Computed values

Task: estimate the r2SCAN+rVV10 result for Li3ScO3 (#148).
Answer: formation energy -2.70 eV/atom

Q: What does BEEF-vdW give for MgVSi2O6 (#15)?
A: The largest atomic moment is 2.19 μB, the magnetisation is 0.00 T and the lead of parallel spins over the best other order is -95 meV per magnetic atom.

Q: What does DFT (r2SCAN) give for La2N2S (#15)?
A: The volume is 19.1 Å³/atom.

Q: What does RPA, on RPBE's structures give for the (100) surface of rock-salt VC (Fm-3m) (sites: 1)?
A: The adsorption energy of H in the RPA is 0.37 eV, the adsorption energy of N in the RPA is 0.45 eV and the adsorption energy of H less that of N in the RPA is -0.08 eV.